HSEsol predicts that RbCdSb (P63/mmc) has a net magnetization of 0.00 Bohr magnetons per atom.

DFT (PBEsol) gives YCo₄Ge₂ (P4₂/mnm) a net magnetization of 0.00 Bohr magnetons per atom.

r2SCAN meta-GGA predicts that Li₂CuP (F-43m) has a net magnetization of 0.00 Bohr magnetons per atom.

r2SCAN meta-GGA predicts that Li₁₂O₅(O₂) (Cmmm) has a net magnetization of 0.00 Bohr magnetons per atom.